r²SCAN+rVV10 gives GeCl4 adsorbed on the hydroxylated monoclinic HfO2 (-111) surface (2.3 terminal OH/nm² and 2.3 bridging OH/nm²) (coverage 0.76 per nm², intact) (remark: at best metastable, as a reacted form is lower in r2SCAN+rVV10) a shortest bond from adsorbate Cl to surface Hf of 2.54 Å, a shortest bond from adsorbate Ge to surface O of 1.91 Å, a shortest hydrogen bond (O-H···Cl, from the surface's H to the acceptor) of 2.06 Å and a largest change in Ge-Cl bond length on adsorption of 0.302 Å.